Simulation summary

Formula	Space group	System	Functional	Remark	Result
an extra Al atom in amorphous SiOCN with 11% H	-	charge +1, mean over cells' lowest sites	DFT (r2SCAN)	this method missed its lab check; the glass is a bond-switching model	first-neighbour distance of the Al atom 1.66 Å
GaN	P6₃mc	Al replacing Ga at an edge-type threading dislocation with an a-type Burgers vector, Burgers vector 1/3⟨11-20⟩, line along [0001], glide plane (1-100), core structure: 5/7 ring, one defect per 10.4 Å of line	DFT (r2SCAN)	-	shortest interatomic distance from Al in the bulk crystal (charge state 0) 1.89 Å; Löwdin atomic charge on Al in the bulk (q = 0) 1.11 e; relaxation volume Ω_rel in the bulk for charge state 0 -2.0 Å3
an extra Al atom in amorphous La2O3	-	charge +3, mean over cells' lowest sites	DFT (r2SCAN)	this method missed its lab check; a learned potential made the glass	first-neighbour distance of the Al atom 1.77 Å
an extra Al atom in amorphous LaAlO3	-	charge +3, mean over cells' lowest sites	DFT (r2SCAN)	this method missed its lab check; a learned potential made the glass	first-neighbour distance of the Al atom 1.72 Å
Si	Fd-3m	interstitial Al at the 90° Shockley partial, Burgers vector 1/6⟨112⟩, line along ⟨110⟩, glide plane (111), core structure: glide set, with the double-period reconstruction, one defect per 15.4 Å of line	DFT (r2SCAN)	-	nearest-neighbor distance of Al at the dislocation core, charge state +1 2.64 Å; Löwdin atomic charge of Al at the dislocation core (defect charge state +1) 0.23 e; separation between the most favourable binding site and the centre of the dislocation core in charge state +1 1.8 Å; ΔV/V (Voronoi) of its most favorable site in the clean core (q = +1) 3.4 %
Al interstitial in carbon-doped oxide (SiCOH) with CH3:Si = 2:3	-	charge state +2, averaged over the lowest-energy site in each cell	DFT (r2SCAN)	this method missed its lab check; the glass is a bond-switching model	first-neighbour distance of the Al atom 1.90 Å
interstitial Al in phosphosilicate glass, one P to every eight Si	-	charge state +3, averaged over the lowest-energy site in each cell	DFT (r2SCAN)	this method missed its lab check; the glass is a bond-switching model	first-neighbour distance of the Al atom 1.75 Å
an extra Al atom in hydrogenated amorphous silicon carbonitride (SiCN:H) with 21% H	-	charge +1, mean over cells' lowest sites	DFT (r2SCAN)	this method missed its lab check; the glass is a bond-switching model; the guest binds to a flaw of the glass in some cells	first-neighbour distance of the Al atom 1.66 Å
SiC	F4̄3m	Si-site Al impurity at the Lomer edge dislocation with C core, Burgers vector 1/2⟨110⟩, line along ⟨110⟩, glide plane (001), core structure: 5/7 ring, one defect per 12.3 Å of line	DFT (r2SCAN)	the crystal between the cell's cores is strongly sheared	nearest-neighbor distance of Al at the dislocation core, charge state -1 2.03 Å; Löwdin atomic charge of Al at the dislocation core (defect charge state -1) 0.79 e; separation between the most favourable binding site and the centre of the dislocation core in charge state -1 3.1 Å; ΔV/V (Voronoi) of its most favorable site in the clean core (q = -1) 19.8 %
W	Im-3m	Al on W's site at the ⟨100⟩ edge dislocation, Burgers vector ⟨100⟩, line along ⟨011⟩, glide plane (011), one defect per 8.9 Å of line	DFT (PBEsol)	-	distance between Al and its closest neighboring atom in the bulk 2.75 Å; Löwdin partial charge of Al in bulk material -0.58 e
added Al atom in a-Zn₂SiO₄	-	charge state +1, averaged over the lowest-energy site in each cell	DFT (r2SCAN)	this method missed its lab check; a learned potential made the glass; charge or spin leaves the guest in some cells	first-neighbour distance of the Al atom 1.71 Å
interstitial Al atom in a-SiC:H with 42% H	-	charge state +1, averaged over the lowest-energy site in each cell	DFT (r2SCAN)	this method missed its lab check; the glass is a bond-switching model	first-neighbour distance of the Al atom 1.60 Å
an extra Al atom in amorphous MgAl2O4	-	charge +1, mean over cells' lowest sites	DFT (r2SCAN)	this method missed its lab check; a learned potential made the glass	first-neighbour distance of the Al atom 1.85 Å
added Al atom in a-AlN	-	charge state +1, averaged over the lowest-energy site in each cell	DFT (r2SCAN)	this method missed its lab check; a learned potential made the glass; an electronic state is unsure	first-neighbour distance of the Al atom 1.82 Å
added Al atom in a-TeO₂	-	charge state +1, averaged over the lowest-energy site in each cell	DFT (r2SCAN)	this method missed its lab check; a learned potential made the glass	first-neighbour distance of the Al atom 1.75 Å
an extra Al atom in amorphous GeO2	-	charge +3, mean over cells' lowest sites	DFT (r2SCAN)	this method missed its lab check; a learned potential made the glass	first-neighbour distance of the Al atom 1.82 Å
Al_i in a-SiN:H ([H] = 20 at.%)	-	charge state +1, averaged over the lowest-energy site in each cell	DFT (r2SCAN)	this method missed its lab check; the glass is a bond-switching model; the guest binds to a flaw of the glass in some cells	first-neighbour distance of the Al atom 1.68 Å
extra Al atom in fluorosilicate glass (SiOF) with 7% F	-	charge state +1, averaged over the lowest-energy site in each cell	DFT (r2SCAN)	this method missed its lab check; the glass is a bond-switching model	first-neighbour distance of the Al atom 1.67 Å